Calculations on neutral antisite selenium on the bismuth sublattice in beta-KP₂BiSe₆ (40 atoms/cell) with r²SCAN+rVV10 yield a net spin magnetization integrated over the cell of 1 Bohr magnetons and a maximum spin magnetic moment on a single atom of 0.240 Bohr magnetons.

Calculations on neutral interstitial manganese in Cs₂LiMnH₆ [P3̄, no. 147] (30 atoms/cell) with AM05 yield a net spin magnetization integrated over the cell of 9 Bohr magnetons and a maximum spin magnetic moment on a single atom of 3.541 Bohr magnetons.

Calculations on a neutral Mg interstitial in spinel MgSc2Se4 [Fd-3m] (28-atom cell) with DFT-PBEsol (remark: doubtful: the moment doesn't fit the electron count, so bands are partly filled on this k-mesh) yield a net spin magnetization integrated over the cell of 0.528 Bohr magnetons and a maximum spin magnetic moment on a single atom of 0.070 Bohr magnetons.

With DFT-r2SCAN, we obtain for a neutral P vacancy (next to 1 Al and 3 Ga) in GaAl2P3 [P3m1] (24-atom cell) (remark: doubtful: the moment doesn't fit the electron count, so bands are partly filled on this k-mesh) a net spin magnetization integrated over the cell of 0.554 Bohr magnetons and a maximum spin magnetic moment on a single atom of 0.054 Bohr magnetons.

Calculations on neutral antisite sulfur on the bismuth sublattice in MnBiS₂Cl [Pnma, no. 62] (40 atoms/cell) with N12 (remark: not the ground state) yield a net spin magnetization integrated over the cell of 37 Bohr magnetons and a maximum spin magnetic moment on a single atom of 4.316 Bohr magnetons.

Calculations on a bismuth dopant on a manganese site (12-fold site) in Mn₄N [Pm3̄m, no. 221] (6.25% Bi substitution) with DFT-r2SCAN (remark: doubtful) yield a net spin magnetization integrated over the cell of 42.99 Bohr magnetons.

Calculations on a phosphorus dopant on an oxygen site (5-fold site) in Sr₂ZrO₄ [Pbam, no. 55] (substituted fraction x = 1/16) with AK13 yield a net spin magnetization integrated over the cell of 1.006 Bohr magnetons and a maximum spin magnetic moment on a single atom of 0.387 Bohr magnetons.

Calculations on a neutral bromine monovacancy in Li₂PdBr₆ [P3̄1m, no. 162] (27 atoms/cell) with TASK yield a net spin magnetization integrated over the cell of 1 Bohr magnetons and a maximum spin magnetic moment on a single atom of 0.463 Bohr magnetons.

Calculations on a neutral indium monovacancy (site 1 of 4) in In₄Al₃Sb₇ [Cm, no. 8] (42 atoms/cell) with SCAN+rVV10 (remark: doubtful: the moment doesn't fit the electron count, so bands are partly filled on this k-mesh) yield a net spin magnetization integrated over the cell of 0.556 Bohr magnetons and a maximum spin magnetic moment on a single atom of 0.072 Bohr magnetons.

With DFT-PBEsol, we obtain for a nitrogen dopant on an oxygen site (site 6 of 8) in Ga₃AlSiO₈ [Cm, no. 8] (substituted fraction x = 1/16) a net spin magnetization integrated over the cell of 1 Bohr magnetons and a maximum spin magnetic moment on a single atom of 0.529 Bohr magnetons.

With DFT-PBEsol, we obtain for a gold dopant on a vanadium site in orthorhombic V₂O₅ [Pmmn, no. 59] (substituted fraction x = 1/8) a net spin magnetization integrated over the cell of 2 Bohr magnetons and a maximum spin magnetic moment on a single atom of 0.930 Bohr magnetons.

With DFT-r2SCAN, we obtain for a sodium dopant on an aluminum site in CaTi2O4-type MgAl₂O₄ (8.33% Na substitution) a net spin magnetization integrated over the cell of 2 Bohr magnetons and a maximum spin magnetic moment on a single atom of 0.523 Bohr magnetons.